{"compound": "LaBiOS2", "space_group": "P4/nmm", "system": "O vacancy", "method": "DFT-HSE06", "remark": "further charges may be stable; The perfect crystal gains by a distortion that a defect or a carrier set off in another calculation, so it is probably unstable at 0 K, and these numbers are for the undistorted form", "transition level above valence band (+2/+1) [eV]": 1.24, "transition level below conduction band (+2/+1) [eV]": 0.00, "transition level above valence band (+1/0) [eV]": 1.24, "transition level below conduction band (+1/0) [eV]": 0.00}
{"compound": "GaSiAsS", "space_group": "P3m1", "method": "DFT-HSE06", "theoretical layer band gap [eV]": 2.82}
{"compound": "SrHf4(AsO4)6", "space_group": "R-3", "system": "(0001) face, terminated by Hf over 3 O, from the bulk band edges", "method": "DFT-HSE06", "ionization potential [eV]": 8.86}
{"compound": "β-trisilicon tetranitride", "system": "P substitutional on Si neighboring a P substitutional on Si", "method": "PBE0", "remark": "some electrons of P_Si–P_Si(-4) may be the host's own; P_Si–P_Si(-4) may not be converged; some electrons of P_Si(-3) may be the host's own", "binding energy (positive if they attract) (P_Si(-3) + P_Si(-1) → P_Si–P_Si(-4)) [eV]": -0.39}
{"compound": "Ca3AlN3", "space_group": "P2_1/c", "system": "missing N atom, site 4e at 0.34 0.07 0.68", "method": "DFT-HSE06", "transition level above valence band (0/-1) [eV]": 3.45, "transition level below conduction band (0/-1) [eV]": 0.19}
{"compound": "La6Ni6P17", "space_group": "I-43m", "system": "(211) face, terminated by 2 P over P and, on the other side, terminated by La over 2 La", "method": "DFT-r2SCAN", "mean surface energy [J/m²]": 1.21, "mean tensile surface stress averaged over directions [N/m]": 0.7}
{"compound": "Ba2Nb5O9", "space_group": "P4/mmm", "system": "dilute Si dopant", "method": "DFT-r2SCAN", "remark": "it replaces Nb", "heat of solution at saturation [eV]": 1.87, "change of volume [Å³ per solute atom]": 1.7}
{"compound": "LaPdAuGe2", "space_group": "P4/nmm", "system": "(100) surface, ending in LaPdAuGe2 over LaPdAuGe2", "method": "DFT-r2SCAN", "work function [eV]": 4.06}
{"compound": "wurtzite gallium mononitride", "system": "Si substitutional on Ga neighboring a F substitutional on N", "method": "DFT-HSE06", "binding energy (positive if they attract) (F_N(+2) + Si_Ga(+1) → F_N–Si_Ga(+3)) [eV]": -1.34, "binding energy (positive if they attract) (F_N(0) + Si_Ga(+1) → F_N–Si_Ga(+1)) [eV]": -0.10}
{"compound": "holmium nickel borocarbide (HoNi2B2C)", "space_group": "I4/mmm", "system": "(001) face, terminated by B over 2 Ni", "method": "DFT-r2SCAN", "work function [eV]": 5.59}
{"compound": "ordered W0.25Mo0.75SeS", "space_group": "P3m1", "system": "(0001) face, terminated by S over Mo, S and S, from the bulk band edges", "method": "r²SCAN+rVV10", "ionization potential [eV]": 5.32}
{"compound": "4H-SiC", "space_group": "P63mc", "system": "N on C's site next to a vacancy of C", "method": "DFT-HSE06", "transition level above valence band (0/-1) [eV]": 2.10, "transition level below conduction band (0/-1) [eV]": 1.04}
{"compound": "La4N2S3", "space_group": "Pnnm", "system": "(010) face, terminated by S over La", "method": "DFT-r2SCAN", "tensile surface stress averaged over directions [N/m]": 0.1}
{"compound": "AlNbO4", "space_group": "P2/c", "system": "(011) surface, ending in O over Al, from the bulk band edges", "method": "DFT-r2SCAN", "ionization potential [eV]": 7.17}
{"compound": "Sc6NbO12", "space_group": "R-3", "system": "(21-34) face, terminated by O over Sc6NbO10", "method": "DFT-r2SCAN", "outer atoms move out from slab middle (O) [Å]": 0.27}
{"compound": "Ba3Mg2As4", "space_group": "C2/m", "system": "(010) face, terminated by Ba3Mg2As4 over Ba3Mg2As4", "method": "r²SCAN+rVV10", "work function [eV]": 3.10}